Simulation summary

compound	symmetry	functional	mean atomic volume [Å3/atom]
In₄NSb₃	#115	DFT (LDA)	28.1